Pt(MeCp)Me3 adsorbed on bare Ge(100), with buckled dimers (p(2×2)), 0.78 intact molecules per nm² / ωB97M-V//r2SCAN+rVV10 (remark: the same calculation in r2SCAN+rVV10 missed its lab check; partly dissociated, with a bond stretched by over 18%; at best metastable, as a reacted form is lower in r2SCAN+rVV10) / E_slab+ads − E_slab − E_ads,free: -1.57 eV
CH4 adsorbed on β-Si3N4(0001) with 6.0 NH2 and 6.0 NH per nm², coverage 0.67 per nm², intact / r2SCAN+rVV10 (remark: not checked against measurements) / E_slab+ads − E_slab − E_ads,free: -0.15 eV
BH3/Ir(211) / r2SCAN+rVV10//rev-vdW-DF2 (remark: the same calculation in rev-vdW-DF2 missed its lab check; some starts fell apart, so it may be short-lived) / chemisorption or physisorption energy (negative if bound): -2.79 eV
AlMe2(OiPr) adsorbed on bare α-quartz SiO2(0001), closed by siloxane bridges, 0.70 intact molecules per nm² / rev-vdW-DF2//r2SCAN+rVV10 (remark: not checked against measurements; counts from the monomer, though the vapour can be largely dimers) / E_slab+ads − E_slab − E_ads,free: -0.88 eV
ZrCp(NMe2)3 adsorbed on Ru(0001), with a full layer of H in fcc hollows, 0.99 intact molecules per nm² / r2SCAN+rVV10 (remark: not checked against measurements; at best metastable, as a reacted form is lower in r2SCAN+rVV10) / E_slab+ads − E_slab − E_ads,free: -1.08 eV
HF* on bixbyite Y2O3(111) fluorinated with 3.1 bridging F per nm², 0.52 intact molecules per nm² / RPA+rSE@PBEsol//r2SCAN+rVV10 (remark: not checked against measurements; at best metastable, as a reacted form is lower in r2SCAN+rVV10) / E_slab+ads − E_slab − E_ads,free: -1.01 eV
GeH4* on m-HfO2(001) fluorinated with 7.6 bridging F per nm², 0.95 intact molecules per nm² / ωB97M-V//r2SCAN+rVV10 (remark: not checked against measurements; one of several forms of this termination; the surface is metastable, as it has a lower form) / E_slab+ads − E_slab − E_ads,free: -0.46 eV
Si(OEt)4 adsorbed on bare Si0.5Ge0.5(100), with buckled dimers (p(2×2)), 0.82 intact molecules per nm² / r2SCAN+rVV10 (remark: this method missed its lab check; one random arrangement of the alloy) / E_slab+ads − E_slab − E_ads,free: -1.62 eV
pyridine adsorbed on bare rutile SnO2(110), 0.78 intact molecules per nm² / ωB97M-V//r2SCAN+rVV10 (remark: depends on the slab's thickness) / E_slab+ads − E_slab − E_ads,free: -2.14 eV
octafluorocyclobutane adsorbed on bare monoclinic ZrO2(-111), 0.75 intact molecules per nm² / ωB97M-V//r2SCAN+rVV10 (remark: not checked against measurements) / E_slab+ads − E_slab − E_ads,free: -0.66 eV
SiH4/α-Al2O3(0001) adsorption system, bare surface, 0.73 intact molecules per nm² / RPBE-D3//r2SCAN+rVV10 (remark: not checked against measurements; at best metastable, as a reacted form is lower in r2SCAN+rVV10) / E_slab+ads − E_slab − E_ads,free: -0.49 eV
SiH3(NMe2) adsorbed on bare Si(100), with buckled dimers (p(2×2)), 0.85 intact molecules per nm² / RPBE-D3//r2SCAN+rVV10 (remark: the same calculation in r2SCAN+rVV10 missed its lab check; at best metastable, as a reacted form is lower in r2SCAN+rVV10) / E_slab+ads − E_slab − E_ads,free: -1.44 eV
chd adsorbed on N/Ti-terminated TiN(100), chd: 1,3-cyclohexadiene / r2SCAN+rVV10//rev-vdW-DF2 (remark: the same calculation in rev-vdW-DF2 missed its lab check) / chemisorption or physisorption energy (negative if bound): -0.99 eV / formation energy referenced to gas-phase CH4 and H2: 6.41 eV
atomic I adsorbed on N-terminated ε-TaN(10-11) / optB88-vdW//rev-vdW-DF2 (remark: the same calculation in rev-vdW-DF2 missed its lab check) / chemisorption or physisorption energy (negative if bound): -3.82 eV / formation energy referenced to gas-phase HI and H2: -2.74 eV
SiH4(ads) on (Ni,Si)-terminated NiSi(111) (Si precoverage = 2.6 atoms/nm²), periodic surface cell of 1.16 square nanometres / optB88-vdW//rev-vdW-DF2 (remark: the same calculation in rev-vdW-DF2 missed its lab check on clean surfaces) / chemisorption or physisorption energy (negative if bound): -0.29 eV / adsorption energy relative to that on the clean surface (positive = destabilized): 0.02 eV
TMA/GaAs(110) (clean surface), 0.74 intact molecules per nm² / ωB97M-V//r2SCAN+rVV10 (remark: the same calculation in r2SCAN+rVV10 missed its lab check; counts from the monomer, though the vapour can be largely dimers) / E_slab+ads − E_slab − E_ads,free: -1.22 eV
MeCHO adsorbed on Co(0001), with a full layer of H in fcc hollows, 1.19 intact molecules per nm² / vdW-DF2 (remark: not checked against measurements; at best metastable, as a reacted form is lower in r2SCAN+rVV10) / E_slab+ads − E_slab − E_ads,free: -0.26 eV
MoO2Cl2/Mo(321) / r2SCAN+rVV10//rev-vdW-DF2 (remark: the same calculation in rev-vdW-DF2 missed its lab check; some starts fell apart, so it may be short-lived) / chemisorption or physisorption energy (negative if bound): -6.82 eV / energy of formation from Mo(s), HCl(g), H2O(g) and H2(g): -7.13 eV
F adatom on Rh(111) already carrying 15.9 Si atoms/nm², periodic surface cell of 1.01 square nanometres / RPBE//rev-vdW-DF2 (remark: the same calculation in rev-vdW-DF2 missed its lab check on clean surfaces) / chemisorption or physisorption energy (negative if bound): -4.21 eV / adsorption energy relative to that on the clean surface (positive = destabilized): -0.99 eV
SiMe2(NMe2)2 adsorbed on bare CoSi2(111), ending in a Si-Co-Si trilayer, coverage 0.91 per nm², intact / rev-vdW-DF2 (remark: not checked against measurements) / E_slab+ads − E_slab − E_ads,free: -1.05 eV
Co(EtCp)2 adsorbed on Al/Co-terminated CoAl(110) / r2SCAN+rVV10//rev-vdW-DF2 (remark: the same calculation in rev-vdW-DF2 missed its lab check; the slab's lower magnetic state isn't used) / chemisorption or physisorption energy (negative if bound): -1.80 eV / E_f [reference phases: Co(s), CH4(g), H2(g)]: 14.50 eV